We ran HSE06 on the Nb-W-Ta compound Nb₂W₃Ta₄ in P3̄m1 (remark: without LO-TO splitting) and found that its top optical phonon is 224 cm⁻¹.

When Al3B2As5 in R3m (on the lattice of Ga3B2As5) is calculated with PBEsol (remark: without LO-TO splitting), the top optical phonon is 662 cm⁻¹.

We ran LDA on the Ba-In compound BaIn₂ in P6/mmm (remark: without LO-TO splitting) and found that its top optical phonon is 169 cm⁻¹.

When Zn2SnSiAs4 in I-42m (at 1.5 GPa) is calculated with LDA (remark: without LO-TO splitting), the top optical phonon is 421 cm⁻¹.

We ran r2SCAN on AgCuTl₂Te₄ (silver copper thallium telluride) in I4̄ (remark: without LO-TO splitting) and found that its top optical phonon is 160 cm⁻¹.

When InGa₂P₂As in Imm2 is calculated with PBEsol (remark: without LO-TO splitting), the top optical phonon is 363 cm⁻¹.

When MgMnNi₄Au₂N₂ in I4/mmm (-2% (100) biaxial strain) is calculated with MACE-MPA-0 (machine-learned potential) (remark: not the ground state; without LO-TO splitting), the top optical phonon is 585 cm⁻¹.

When NaSr₂CsCl₆ (sodium strontium cesium chloride) in R3 is calculated with PBEsol (remark: without LO-TO splitting), the top optical phonon is 240 cm⁻¹.

We ran PBEsol on the Hf-Pt compound HfPt₂ in I4/mmm (remark: without LO-TO splitting) and found that its top optical phonon is 153 cm⁻¹.

When CaAl2TiO6 in R-3 is calculated with PET-OMat-S (machine-learned potential) (remark: without LO-TO splitting), the top optical phonon is 648 cm⁻¹.

When the Nb-Os compound Nb₁₁Os in Immm is calculated with GFN1-xTB (tight binding) (remark: without LO-TO splitting), the top optical phonon is 196 cm⁻¹.

We ran MACE-MPA-0+D3(BJ) (machine-learned potential) on NaLiSeO₄ in F4̄3m (remark: without LO-TO splitting) and found that its top optical phonon is 917 cm⁻¹.